Simulation summary

We ran r2SCAN on Na2CrO4 (R-3) (-1% biaxial strain in the (0001) plane) and found that its elastic strain energy is 0.724 meV atom⁻¹ and its mean in-plane stress σ_∥ (positive = tensile) is -0.790 GPa.

When BaLaPd2P2 (P-3m1) (-1.2% biaxial strain in the (0001) plane) is calculated with SevenNet-l3i5 (machine-learned potential), the elastic strain energy is 2.979 meV atom⁻¹ and the mean in-plane stress σ_∥ (positive = tensile) is -1.771 GPa.

We ran PET-OMat-S (machine-learned potential) on tetragonal NiAl4 (#87) (-1.2% biaxial strain in the (001) plane) and found that its elastic strain energy is 2.032 meV atom⁻¹ and its mean in-plane stress σ_∥ (positive = tensile) is -1.901 GPa.

We ran PET-OMat-S (machine-learned potential) on rhombohedral InF3 (#167) (+1.5% biaxial strain in the (0001) plane) and found that its elastic strain energy is 0.387 meV atom⁻¹ and its mean in-plane stress σ_∥ (positive = tensile) is 0.248 GPa.

When rhombohedral Ba2BiTaO6 (+3.6% shear strain between [1-100] and [0001]) is calculated with CHGNet 0.3.0 (machine-learned potential), the elastic strain energy is 1.139 meV atom⁻¹ and the τ_shear is 1.020 GPa.

We ran r2SCAN on orthorhombic LiCuZnHfS4 (#16) (-2% uniaxial strain along [010]) and found that its elastic strain energy is 0.986 meV atom⁻¹ and its uniaxial stress σ (positive in tension) is -0.738 GPa.

We ran r2SCAN on antiperovskite Ca3SnO (-0.75% biaxial strain in the (110) plane) and found that its elastic strain energy is 1.350 meV atom⁻¹ and its mean in-plane stress σ_∥ (positive = tensile) is -1.135 GPa.

We ran CHGNet 0.3.0 (machine-learned potential) on HfScIr2 (P42/mmc) (+2.4% uniaxial strain along [100]) and found that its elastic strain energy is 0.362 meV atom⁻¹ and its uniaxial stress σ (positive in tension) is 0.283 GPa.

When ZrPt2S6 (C2/m) (-1.5% uniaxial strain along [010], other dimensions held) is calculated with PET-OMAD-S+D3(BJ) (machine-learned potential) (remark: doubtful: it relaxed to a cell whose proportions differ from the given one's by over 8%), the elastic strain energy is 2.316 meV atom⁻¹ and the uniaxial stress σ (positive in tension) is -2.753 GPa.

When Mg2SnSiN4 (I-4) (-4.5% biaxial strain in the (001) plane, other dimensions held) is calculated with MACE-MPA-0+D3(BJ) (machine-learned potential), the elastic strain energy is 51.83 meV atom⁻¹ and the mean in-plane stress σ_∥ (positive = tensile) is -16.62 GPa.

When KV2S2O (P4/mmm) (+0.8% biaxial strain in the (001) plane) is calculated with PET-OMat-S (machine-learned potential), the elastic strain energy is 1.643 meV atom⁻¹ and the mean in-plane stress σ_∥ (positive = tensile) is 1.704 GPa.

We ran r2SCAN on rhombohedral NaCl (#160) (+1.5% biaxial strain in the (11-20) plane) and found that its elastic strain energy is 0.540 meV atom⁻¹ and its mean in-plane stress σ_∥ (positive = tensile) is 0.249 GPa.